Computed values

SnHfSr2O6 [P4/mmm] by RPBE → electron band mass 0.36 mₑ
Al2GaAs3 [Imm2], (001)-plane biaxial strain: +2% by DFT-PBEsol → electron band mass 0.08 mₑ
ReVS4, 2D sheet, both in-plane lattice constants changed by +2% by AM05 → electron band mass 0.50 mₑ
Na2H3CO4F [P21/m] by DFT-PBEsol → electron band mass 0.59 mₑ
stannite copper zinc germanium sulfide by DFT-PBEsol → electron band mass 0.10 mₑ
OsNa2O4 [P-62m], (0001)-plane biaxial strain: -1.2% by DFT-PBE (remark: doubtful: the gap is so narrow that the bands may be inverted) → electron band mass 8.96 mₑ
PbSi3C4 [P3m1] by DFT-PBE → electron band mass 0.35 mₑ
LiLaW2O8 [I-4] by mBJ (remark: doubtful) → electron band mass 3.62 mₑ
cesium silver indium chloride double perovskite [Fm-3m] by DFT-PBEsol → electron band mass 0.26 mₑ
Ti2HfSrBa2O9 [Cmmm] by PBE+rVV10L → electron band mass 0.69 mₑ
cubic perovskite cesium cadmium fluoride [Pm-3m], (111)-plane biaxial strain: +1% by DFT-r2SCAN → electron band mass 0.42 mₑ
AlGaIn2Sc4N8 [Cm], ε_[010] = +3%, uniaxial by DFT (LDA) (remark: doubtful) → electron band mass 0.43 mₑ
Cd2RbCsF6 [Fm-3m], ε_[111] = +2%, uniaxial by mBJ → electron band mass 0.55 mₑ
SnSi7C8 [P3m1] by PW91 → electron band mass 0.39 mₑ
In2GaAlSe6 [Cm] by DFT-PBEsol → electron band mass 0.15 mₑ
Ga5AlN6 [Cm] by DFT (LDA) → electron band mass 0.19 mₑ
Si5GeN8 [Pm], -1.5% biaxial strain in the (001) plane by DFT-PBE → electron band mass 0.47 mₑ
CSiO4 [C2] by revPBE → electron band mass 0.60 mₑ
GeSc2Te4 [I-4m2] by LAK → electron band mass 0.43 mₑ
Ba2HfZrO6 [Fm-3m] by DFT (LDA) → electron band mass 0.45 mₑ
KClF4 [I4/mcm] by DFT-PBEsol → electron band mass 1.58 mₑ
In3GaTeSe3 [Cm] by LAK → electron band mass 0.14 mₑ
Ge3Si7 [Imm2], -1.5% biaxial strain in the (001) plane by GFN1-xTB (tight binding) (remark: doubtful: the gap is so narrow that the bands may be inverted) → electron band mass 0.31 mₑ
SnSi3O8 [Cmmm] by DFT-PBEsol → electron band mass 0.35 mₑ
HfZrSn2S8 [P3m1], -0.8% biaxial strain in the (0001) plane by DFT (LDA) → electron band mass 0.53 mₑ
SnCdO2 [P21/m], external pressure of 8 GPa by DFT-r2SCAN (remark: doubtful: the gap is so narrow that the bands may be inverted) → electron band mass 0.30 mₑ
S3Cl2 (trisulfur dichloride) [P21/c] by r2SCAN+D3(BJ) (remark: doubtful) → electron band mass 0.94 mₑ
AlGaSb2 [Cm], ε_[001] = -1.6%, uniaxial by DFT (LDA) (remark: doubtful: the gap is so narrow that the bands may be inverted) → electron band mass 0.08 mₑ
Nb2TaAsO10 [Pm], ε_[010] = -3%, uniaxial by DFT-PBEsol (remark: doubtful: the gap is so narrow that the bands may be inverted) → electron band mass 0.85 mₑ
GaInO3 [C2/m], external pressure of 8 GPa by DFT-r2SCAN → electron band mass 0.23 mₑ
CaBaF2Cl2 [P4mm] by PBE+D3 → electron band mass 0.61 mₑ
β-silicon nitride, (0001)-plane biaxial strain: -2% by DFT-PBEsol (remark: doubtful) → electron band mass 0.49 mₑ [experiment: Si3N4 (amorphous): electron mass 0.5 m_e (film, approximate value)]